Simulation summary

Dy2Pt2Ni3Sn3 in No. 72 by DFT (PBE) -> lattice constant a 11.41 Å, b-axis lattice constant 11.44 Å, c-axis lattice parameter 5.963 Å
BaSrPdO3 in No. 44 by DFT (PBEsol) -> lattice constant a 3.702 Å, b-axis lattice constant 4.015 Å, c-axis lattice parameter 12.98 Å, density 6.527 g/cm³, avg. NN distance r_NN 2.204 Å, d_min(Ba–first shell) 2.587 Å
Sr2RuO2S2 in No. 139, (110) biaxial strain, ε = -0.75% by DFT (PBEsol) -> lattice constant a 4.020 Å, c-axis lattice parameter 14.55 Å, density 5.259 g/cm³, avg. NN distance r_NN 2.333 Å, d_min(Ru–first shell) 2.010 Å, maximum first-shell bond length around ruthenium 2.010 Å
Fe3Co3Ni2 in No. 47 by DFT (PBEsol) -> lattice constant a 3.441 Å, b-axis lattice constant 3.497 Å, c-axis lattice parameter 7.090 Å, density 8.987 g/cm³, avg. NN distance r_NN 2.450 Å, d_min(Fe–first shell) 2.444 Å
HfZrGe2O8 in I-4, at 10 GPa by DFT (PBE) -> lattice constant a 4.854 Å, c-axis lattice parameter 10.44 Å, density 7.331 g/cm³, avg. NN distance r_NN 1.845 Å, d_min(Ge–first shell) 1.788 Å, maximum first-shell bond length around germanium 1.789 Å
Zn2CdO3 in No. 36, (001) biaxial strain, ε = +3% by DFT (PBE) -> lattice constant a 10.54 Å, b-axis lattice constant 6.079 Å, c-axis lattice parameter 5.229 Å, density 5.772 g/cm³, avg. NN distance r_NN 2.056 Å, d_min(O–first shell) 2.014 Å
WMoS4 in Pm, +1.2% biaxial strain in the (001) plane by PBE+D3(BJ) -> lattice constant a 5.753 Å, b-axis lattice constant 3.224 Å, c-axis lattice parameter 11.57 Å, density 6.347 g/cm³, avg. NN distance r_NN 2.412 Å, d_min(W–first shell) 2.388 Å
La3ScO6 in No. 146 by DFT (PBEsol) -> lattice constant a 5.946 Å, c-axis lattice parameter 16.81 Å, density 5.397 g/cm³, avg. NN distance r_NN 2.219 Å, d_min(La–first shell) 2.319 Å, maximum first-shell bond length around lanthanum 2.562 Å
tungsten monophosphide (WP) in No. 187, pressurized to 10 GPa by DFT (PBE) -> lattice constant a 3.193 Å, c-axis lattice parameter 3.191 Å, density 12.66 g/cm³, avg. NN distance r_NN 2.438 Å, minimum nearest-neighbour distance for W 2.438 Å [experiment: WP (MnP-type, Pnma) at ambient pressure: density 12.3 g/cm³]
magnesium tin nitride (MgSnN2) in No. 156, (11-20) biaxial strain, ε = -0.8% by DFT (PBE) -> lattice constant a 3.437 Å, c-axis lattice parameter 5.551 Å, density 4.966 g/cm³, avg. NN distance r_NN 2.059 Å, d_min(N–first shell) 2.008 Å, maximum first-shell bond length around nitrogen 2.155 Å
Au2GaAlS4 in No. 82, pressurized to 4.5 GPa by DFT (PBE) -> lattice constant a 5.574 Å, c-axis lattice parameter 10.48 Å, density 6.309 g/cm³, avg. NN distance r_NN 2.311 Å, d_min(S–first shell) 2.250 Å, maximum first-shell bond length around sulfur 2.476 Å
Ge3Si13 in No. 8, (001) biaxial strain, ε = +0.8% by DFT (PBE) -> lattice constant a 13.05 Å, b-axis lattice constant 3.940 Å, c-axis lattice parameter 13.48 Å, density 2.838 g/cm³, avg. NN distance r_NN 2.385 Å, d_min(Ge–first shell) 2.422 Å
Co2MoVP4 in P-6m2, -1.5% uniaxial strain along [0001] by DFT-LDA -> lattice constant a 3.251 Å, c-axis lattice parameter 10.75 Å, density 6.558 g/cm³, avg. NN distance r_NN 2.261 Å, d_min(Mo–first shell) 2.444 Å, maximum first-shell bond length around molybdenum 2.710 Å
Nb2CN in No. 156, [1-100] axis strained uniaxially by +2.4% by DFT (PBEsol) -> lattice constant a 3.311 Å, c-axis lattice parameter 5.745 Å, density 6.574 g/cm³, avg. NN distance r_NN 2.017 Å, d_min(N–first shell) 2.015 Å, maximum first-shell bond length around nitrogen 2.093 Å
RuRh2Co2 in No. 139 by DFT (PBEsol) -> lattice constant a 2.635 Å, c-axis lattice parameter 17.76 Å, density 11.44 g/cm³, avg. NN distance r_NN 2.526 Å
TiCo in No. 187 by DFT (PBE) -> lattice constant a 2.876 Å, c-axis lattice parameter 3.781 Å, density 6.549 g/cm³, avg. NN distance r_NN 2.516 Å, minimum nearest-neighbour distance for Co 2.516 Å